Simulation summary

diffusion of the pair of substitutional S and a vacancy on Co sites along the Σ5 (310)[001] symmetric tilt grain boundary in fluorite CoSi2 by RPBE (remark: not checked against measurements; the defect's lowest form includes an antisite, and might come apart) → E_segr vs the same defect in bulk CoSi2 (<0 = bound) -2.56 eV
diffusion of the interstitial O along the coincidence interface of Si-terminated CoSi2(111) with Ru(0001), near-coincidence match 7:13, rotated through 5.2°, Ru layer strained in plane by 2% and 2% by RPBE (remark: the same calculation in r2SCAN missed its lab check; an idealized interface) → E_segr vs the same defect in bulk CoSi2 (<0 = bound) -0.81 eV
diffusion of the Si vacancy along the coincidence interface of Si-terminated CoSi2(111) with Si-terminated 3C-SiC(111), 9:13 coincidence cell, rotation angle 13.9°, SiC strained by 1.5% and 1.5% by RPBE (remark: the same calculation in r2SCAN missed its lab check; an idealized interface) → E_segr vs the same defect in bulk CoSi2 (<0 = bound) -0.59 eV